{"compound": "a-In–Ga–Zn–O with cation ratio In:Ga:Zn = 1:2:1", "system": "O atom (bonded to 2 Ga and 1 Zn at 1.88 to 2.01 Å), defect-free, quenched sample 8", "method": "LAK on r2SCAN geometries", "remark": "such values missed their lab check; a learned potential made the glass", "quadrupole coupling C_Q of ¹⁷O [MHz]": 4.58}
{"compound": "amorphous In-Ga-Zn oxide (In:Ga:Zn = 1:3:6)", "system": "O atom (bonded to 1 Ga and 2 Zn; 3.19 Å from the defect) at an O vacancy with one H 2.9 Å away (charge -1; as H on metal; the missing O was bonded to 1 Ga and 3 Zn; the metals nearest to the vacant site are Zn at 1.7 Å, Ga at 1.7 Å, Zn at 1.7 Å, Zn at 2.6 Å and Zn at 2.9 Å)", "method": "HSE06 on r2SCAN geometries", "remark": "such values missed their lab check; a learned potential made the glass; metals trap two of the electrons, and in HSE06 such forms are almost never as stable as charge +1", "quadrupole coupling C_Q of ¹⁷O [MHz]": 4.53}
{"compound": "a-In–Ga–Zn–O with cation ratio In:Ga:Zn = 1:3:2", "system": "O atom (bonded to 1 Ga and 2 Zn; to 1 Ga and 3 Zn without the defect; 2.84 Å from the defect) at an O vacancy holding one H (charge +1; as H on metal; the missing O was bonded to 1 Ga and 3 Zn; nearest metals Zn at 1.9 Å, Zn at 1.9 Å, Ga at 2.4 Å, Zn at 3.0 Å and Ga at 3.4 Å)", "method": "DFT (r2SCAN)", "remark": "such values missed their lab check; a learned potential made the glass", "quadrupole coupling C_Q of ¹⁷O [MHz]": 5.32, "field-gradient asymmetry η": 0.44}
{"compound": "amorphous In-Ga mixed oxide with a molar In-to-Ga ratio of 1:1", "system": "O atom (bonded to 1 In and 2 Ga; 3.35 Å from the defect) at an O vacancy (charge +2; the missing O was bonded to 3 Ga; nearest metals Ga at 2.0 Å, Ga at 2.2 Å, Ga at 2.3 Å, Ga at 3.2 Å and In at 3.5 Å)", "method": "HSE06 on r2SCAN geometries", "remark": "such values missed their lab check; a learned potential made the glass", "quadrupole coupling C_Q of ¹⁷O [MHz]": 5.69}
{"compound": "amorphous Ga-Zn mixed oxide with a molar Ga-to-Zn ratio of 1:2", "system": "O atom (bonded to 1 Ga and 3 Zn; 2.88 Å from the defect) at an O vacancy holding one H (charge -1; as H on metal; the missing O was bonded to 1 Ga and 2 Zn; nearest metals Zn at 1.5 Å, Ga at 1.6 Å, Zn at 1.9 Å, Ga at 3.2 Å and Zn at 3.2 Å)", "method": "HSE06 on r2SCAN geometries", "remark": "such values missed their lab check; a learned potential made the glass; metals trap two of the electrons, and in HSE06 such forms are almost never as stable as charge +1; the sign means little, as η is near 1", "quadrupole coupling C_Q of ¹⁷O [MHz]": -2.21}
{"compound": "amorphous Ga-Zn oxide (Ga:Zn = 2:1)", "system": "O atom (bonded to 2 Ga and 2 Zn; 3.86 Å from the defect) at an O vacancy holding one H (charge +1; as H on metal; the missing O was bonded to 2 Ga and 1 Zn; nearest metals Ga at 1.7 Å, Zn at 2.0 Å, Ga at 2.5 Å, Zn at 2.9 Å and Ga at 3.1 Å)", "method": "HSE06 on r2SCAN geometries", "remark": "such values missed their lab check; a learned potential made the glass; includes a lasting rearrangement of the glass", "quadrupole coupling C_Q of ¹⁷O [MHz]": 2.97}
{"compound": "a-In–Ga–Zn–O with cation ratio In:Ga:Zn = 1:4:1", "system": "O atom (bonded to 1 In and 2 Ga; 3.55 Å from the defect) at an O vacancy with one H 2.6 Å away (charge -1; as H on metal; the missing O was bonded to 1 In and 2 Ga; the metals nearest to the vacant site are Ga at 1.4 Å, In at 1.9 Å, Ga at 2.1 Å, Zn at 3.1 Å and Ga at 3.4 Å)", "method": "DFT (r2SCAN)", "remark": "such values missed their lab check; a learned potential made the glass; metals trap two of the electrons, and in HSE06 such forms are almost never as stable as charge +1", "quadrupole coupling C_Q of ¹⁷O [MHz]": 5.40, "field-gradient asymmetry η": 0.19}
{"compound": "amorphous In-Ga mixed oxide with a molar In-to-Ga ratio of 1:5", "system": "O atom (bonded to 3 Ga; 2.64 Å from the defect) at an O vacancy holding one H (charge -1; as H on metal; the missing O was bonded to 3 Ga; nearest metals Ga at 1.4 Å, Ga at 1.9 Å, Ga at 2.0 Å, Ga at 3.2 Å and Ga at 3.5 Å)", "method": "DFT (r2SCAN)", "remark": "such values missed their lab check; a learned potential made the glass; metals trap two of the electrons, and in HSE06 such forms are almost never as stable as charge +1", "quadrupole coupling C_Q of ¹⁷O [MHz]": 5.19, "field-gradient asymmetry η": 0.04}